DFT results

1. decomposition of surface-bound Ru(CH3C(O)CHC(CH2)O) to adsorbed Ru and adsorbed CH3C(O)CHC(CH2)O on ruthenium (10-11): rev-vdW-DF2 breaking Ru-O bond distance at the TS 2.81 Å, imaginary frequency of the transition state (magnitude, rigid slab) 71 cm⁻¹, total net Bader charge of the adsorbed species in the TS geometry -1.06 e, ZPE correction to the forward barrier -0.06 eV